## aluminium (Al) (space group Fm-3m), decohesion at a (111) layer of antimony atoms substituting for aluminum, Sb areal density 3.63 nm⁻², i.e. 1 per 4 in-plane primitive cells, uncharged cell, interlayer spacing 2.30 Å at the cut
RPBE on rescaled r2SCAN geometries results
remark: not checked against measurements
change in the rigid work of separation per Sb atom (from the pure crystal's): -0.74 eV
peak traction (in rigid separation, estimated at r2SCAN's peak opening): 7.78 GPa
relative change in the peak traction (from the pure crystal's, estimated at r2SCAN's peak opening): -28.0 %